Computed values

At the PET-OMat-S (machine-learned potential) level, tetragonal NbN [I4_1md] (under biaxial strain of +2% in the (100) plane) shows a strain energy per atom of 17.77 meV/atom and an average in-plane normal stress (+ tensile, − compressive) of 12.43 GPa.
According to DFT (PBEsol), cubic BaSnO3 [Pm-3m] (under biaxial strain of -2.4% in the (110) plane) has a strain energy per atom of 17.41 meV/atom and an average in-plane normal stress (+ tensile, − compressive) of -8.337 GPa.
At the DFT (PBEsol) level, tetragonal Pb2NbTiO6 [P4/mmm] (under biaxial strain of +1.2% in the (110) plane) shows a strain energy per atom of 3.035 meV/atom and an average in-plane normal stress (+ tensile, − compressive) of 3.273 GPa.
At the WC level, α-Li2O (under biaxial strain of +2.4% in the (110) plane) shows a strain energy per atom of 5.133 meV/atom and an average in-plane normal stress (+ tensile, − compressive) of 4.107 GPa.
According to PET-OMat-S (machine-learned potential), orthorhombic LaScO3 [Pnma] (+1% biaxial strain in the (001) plane) has a strain energy per atom of 2.129 meV/atom and an average in-plane normal stress (+ tensile, − compressive) of 2.490 GPa.
According to PBE+rVV10L, monoclinic FeNbSe4 [Cm] (under biaxial strain of +1% in the (100) plane) (remark: doubtful: it includes the strain energy of another functional's geometry) has a strain energy per atom of -2.208 meV/atom.
According to SevenNet-l3i5 (machine-learned potential), tetragonal TaVTe8 [P422] ((110) biaxial strain, ε_∥ = +3.6%, ε_⊥ = 0) has a strain energy per atom of 8.722 meV/atom and an average in-plane normal stress (+ tensile, − compressive) of 1.041 GPa.
At the DFT (LDA) level, orthorhombic PbBr2 [Cmce] ((001) biaxial strain, ε_∥ = +3%, ε_⊥ = 0) shows a strain energy per atom of 8.064 meV/atom and an average in-plane normal stress (+ tensile, − compressive) of 1.220 GPa.
According to PET-MAD-S 1.6 (machine-learned potential), tetragonal AgCuIn4 [I422] (+3% uniaxial deformation along [001], cell otherwise fixed) has a strain energy per atom of 4.807 meV/atom and a tension-positive uniaxial stress of 2.350 GPa.
At the GFN1-xTB (tight binding) level, ZrSSe [P3m1] (+1.2% uniaxial strain along [11-20]) (remark: doubtful: it relaxed to a cell whose proportions differ from the given one's by over 8%) shows a strain energy per atom of 0.688 meV/atom and a tension-positive uniaxial stress of 0.802 GPa.
At the MACE-MPA-0 (machine-learned potential) level, orthorhombic Co2NiCu [Imm2] (strained +3.6% in shear between [100] and [010]) shows a strain energy per atom of 2.876 meV/atom and a stress in shear of 2.278 GPa.
According to MACE-MPA-0 (machine-learned potential), a 2D slab of Mo3S4Te2 (uniaxial strain of +0.8% parallel to the shortest primitive vector) has a strain energy per atom of 0.629 meV/atom and a uniaxial stress as force per unit width (positive for tension) of 0.798 N/m.
According to PET-OMat-S (machine-learned potential), rhombohedral AlGaZnO4 [R3m] (+3% strain applied along the [11-20] axis) has a strain energy per atom of 3.858 meV/atom and a tension-positive uniaxial stress of 3.873 GPa.
According to PET-MAD-S 1.6+D3(BJ) (machine-learned potential), InGaS2 [P63mc] (+1.5% biaxial strain in the (0001) plane) has a strain energy per atom of 3.732 meV/atom and an average in-plane normal stress (+ tensile, − compressive) of 1.618 GPa.
According to r2SCAN+D3(BJ), trigonal InGa2PAs2 [P3m1] (-3.6% strain applied along the [1-100] axis) has a strain energy per atom of 10.58 meV/atom and a tension-positive uniaxial stress of -3.961 GPa.
According to RPBE, rhombohedral Cd6HgTe7 [R3m] (+3% strain applied along the [0001] axis) has a strain energy per atom of 4.301 meV/atom and a tension-positive uniaxial stress of 1.251 GPa.
At the AM05 level, TaNbN2 [Imm2] (+3% uniaxial strain along [001], other dimensions held) shows a strain energy per atom of 17.80 meV/atom and a tension-positive uniaxial stress of 17.69 GPa.
According to PET-OMAD-S (machine-learned potential), monoclinic Pt4Zn3Ga3 [P2/m] (under biaxial strain of +1.6% in the (001) plane) has a strain energy per atom of 4.988 meV/atom and an average in-plane normal stress (+ tensile, − compressive) of 3.008 GPa.
At the DFT (PBEsol) level, orthorhombic InGaPSb [Pmm2] (under biaxial strain of +2% in the (001) plane) shows a strain energy per atom of 5.360 meV/atom and an average in-plane normal stress (+ tensile, − compressive) of 1.597 GPa.
According to DFT (r2SCAN), monoclinic ZnN4H8Br2 [C2/m] (under biaxial strain of +1% in the (001) plane) has a strain energy per atom of 0.186 meV/atom and an average in-plane normal stress (+ tensile, − compressive) of 0.482 GPa.
At the SevenNet-l3i5 (machine-learned potential) level, CuGaO2 [R3m] (+1.2% biaxial strain in the (10-10) plane) shows a strain energy per atom of 1.133 meV/atom and an average in-plane normal stress (+ tensile, − compressive) of 1.244 GPa.
According to SevenNet-0+D3(BJ) (machine-learned potential), Sb4OSe4Te [Cm] (-1.5% biaxial strain in the (100) plane) has a strain energy per atom of 2.211 meV/atom and an average in-plane normal stress (+ tensile, − compressive) of -0.890 GPa.
At the PET-OMat-S (machine-learned potential) level, hexagonal RhCo3 [P-6m2] (+1.2% strain applied along the [0001] axis) shows a strain energy per atom of 1.639 meV/atom and a tension-positive uniaxial stress of 3.701 GPa.
At the DFT (PBEsol) level, rutile-type ZrO2 ((001) biaxial strain, ε_∥ = -2.25%, ε_⊥ = 0) shows a strain energy per atom of 19.54 meV/atom and an average in-plane normal stress (+ tensile, − compressive) of -11.00 GPa.
At the DFT (PBEsol) level, rhombohedral Sc3AlN4 [R-3m] (-2% strain applied along the [11-20] axis) shows a strain energy per atom of 5.405 meV/atom and a tension-positive uniaxial stress of -8.219 GPa.
According to DFT (PBE), cubic BiCl3 [Pm-3m] (under biaxial strain of +1% in the (001) plane) has a strain energy per atom of 2.158 meV/atom and an average in-plane normal stress (+ tensile, − compressive) of 0.866 GPa.
At the PBE+D3(BJ) level, trigonal TiSnSe4 [P3m1] ((0001) biaxial strain, ε_∥ = +2%, ε_⊥ = 0) shows a strain energy per atom of 6.448 meV/atom and an average in-plane normal stress (+ tensile, − compressive) of 2.307 GPa.
At the DFT (LDA) level, 24R-SiC [R3m] (+1.2% biaxial strain in the (0001) plane) (remark: doubtful) shows a strain energy per atom of 5.414 meV/atom.
According to MACE-MPA-0 (machine-learned potential), In2GaAlO6 [Cm] (+4.5% shear strain between [100] and [010]) has a strain energy per atom of 2.710 meV/atom and a stress in shear of 1.832 GPa.
At the PET-OMat-S+D3(BJ) (machine-learned potential) level, vacancy-ordered double perovskite Rb2SnBr6 (under biaxial strain of +0.5% in the (110) plane) shows a strain energy per atom of 0.144 meV/atom and an average in-plane normal stress (+ tensile, − compressive) of 0.135 GPa.
At the LAK level, α-quartz SiO2 (under biaxial strain of -0.5% in the (0001) plane) shows a strain energy per atom of 0.467 meV/atom and an average in-plane normal stress (+ tensile, − compressive) of -0.504 GPa.
At the CHGNet 0.3.0 (machine-learned potential) level, tetragonal B3Al2Sb5 [I-4m2] (under biaxial strain of -0.5% in the (001) plane) (remark: doubtful: it relaxed to a cell whose proportions differ from the given one's by over 8%) shows a strain energy per atom of 0.148 meV/atom and an average in-plane normal stress (+ tensile, − compressive) of -0.151 GPa.